Computed values

r2SCAN run on La2Zn17 (R-3m), (11-20) surface, ending in half a plane of Zn over La2Zn5 finished: E_vac − E_F = 3.63 eV
r2SCAN run on MgNbRu2 (P4/mmm), (101) surface, ending in Ru over Nb finished: E_vac − E_F = 4.17 eV
r2SCAN run on tetragonal AlY5 (P4/mmm), (001) surface, terminated by Y over Y and Y finished: E_vac − E_F = 2.87 eV
r2SCAN run on CaAs3 (P-1), (010) surface, ending in Ca over 2 As finished: E_vac − E_F = 3.44 eV
r2SCAN run on Mn3C2 (R-3c), (0001) surface, ending in C over 3 Mn finished: E_vac − E_F = 4.86 eV
r2SCAN run on cubic HoB6 (holmium hexaboride) (Pm-3m), (110) surface, terminated by a half-occupied layer of HoB2 over 2 B finished: E_vac − E_F = 3.91 eV; vs observed: HoB6 (Pm-3m): work function 3.42 eV (Richardson constant 13.9 A/cm2K2)
r2SCAN run on Ni7PdSi8 (P-1), (010) surface, ending in Si over Pd finished: E_vac − E_F = 4.79 eV
r2SCAN run on monoclinic Ge7Si9 (Pm), (001) surface, terminated by 4 Ge over 4 Si finished: E_vac − E_F = 4.95 eV
r2SCAN run on hexagonal LaZn5 (P6/mmm), (10-11) surface, terminated by Zn over Zn and Zn finished: E_vac − E_F = 4.19 eV
r²SCAN+rVV10 run on orthorhombic Ba3OSn (Imma), (101) surface, terminated by a half-occupied layer of Ba over Ba2Sn2 finished: E_vac − E_F = 2.31 eV
r2SCAN run on orthorhombic AuBa (Pnma), (101) surface, terminated by Ba over AuBa finished: E_vac − E_F = 2.21 eV
r2SCAN run on Sr3CaIr2O9 (P21/c), (101) surface, ending in half a plane of O over Sr2O0.5 (out of Sr3O) and O finished: E_vac − E_F = 3.02 eV
r2SCAN run on half-Heusler yttrium palladium bismuthide (F-43m), (111) surface, terminated by Bi over Pd finished: E_vac − E_F = 4.89 eV
r²SCAN+rVV10 run on Ta2RhS6 (C2/m), (40-1) surface, ending in S over S, Ta, S and Rh finished: E_vac − E_F = 6.30 eV
r2SCAN run on SrPdSnGe2 (I4mm), (001) surface, ending in Sr over Sn finished: E_vac − E_F = 2.43 eV
r2SCAN run on η-N2Ti3, (01-12) surface, terminated by Ti over N, Ti and N finished: E_vac − E_F = 3.33 eV
r2SCAN run on orthorhombic Cr2Ga6Zr3 (Pmmn), (001) surface, terminated by 2 Ga over 2 Zr, 2 Ga and Zr finished: E_vac − E_F = 3.85 eV
r2SCAN run on monoclinic Ag4Au2Ba3 (C2/m), (001) surface, terminated by Ag over Ba finished: E_vac − E_F = 2.75 eV
r2SCAN run on tetragonal B4Ir4La (P42/n), (130) surface, terminated by B over B and Ir finished: E_vac − E_F = 4.44 eV
r2SCAN run on triclinic Co13Ir2 (P-1), (212) surface, terminated by Co13Ir2 over Co13Ir2 finished: E_vac − E_F = 5.13 eV
r2SCAN run on tetragonal AgIn5La (P4/mmm), (100) surface, terminated by a half-occupied layer of In over LaAgIn2 finished: E_vac − E_F = 4.08 eV
r2SCAN run on tetragonal Au2Sn2Sr (P4/nmm), (100) surface, terminated by Au2Sn2Sr over Au2Sn2Sr finished: E_vac − E_F = 3.97 eV
r2SCAN run on Sc7Ga3N2 (Cmmm), (110) surface, ending in half a plane of Ga over Sc and Ga finished: E_vac − E_F = 3.49 eV
r2SCAN run on cubic Al18Mg3V2 (Fd-3m), (100) surface, terminated by 2 Al over MgAl4 finished: E_vac − E_F = 4.44 eV
r2SCAN run on orthorhombic FeAs2 (iron diarsenide) (Pnnm), (110) surface, terminated by As over As and 2 Fe finished: E_vac − E_F = 4.58 eV
r2SCAN run on rhombohedral Al8Ca3Sc (R3m), (0001) surface, terminated by a half-occupied layer of Ca over Al, Ca, 3 Al and Ca finished: E_vac − E_F = 3.11 eV
r2SCAN run on hexagonal Li2Pd (P6/mmm), (10-11) surface, terminated by Li over Pd finished: E_vac − E_F = 3.19 eV
r²SCAN+rVV10 run on La4Se3S (Cmmm), (010) surface, ending in La2SeS over La finished: E_vac − E_F = 2.15 eV
r2SCAN run on orthorhombic Pt2ScSi (Cmcm), (130) surface, terminated by Si over Sc finished: E_vac − E_F = 4.38 eV
r2SCAN run on tetragonal MoO4Sn (I41md), (110) surface, terminated by a half-occupied layer of O over a half-occupied layer of O and SnMo finished: E_vac − E_F = 5.31 eV
r2SCAN run on tetragonal AuBe12 (I4/mmm), (101) surface, terminated by AuBe4 over Be finished: E_vac − E_F = 4.76 eV
r2SCAN run on tetragonal FeGa3 (iron trigallide) (P42/mnm), (111) surface, terminated by a half-occupied layer of Ga over Ga finished: E_vac − E_F = 4.32 eV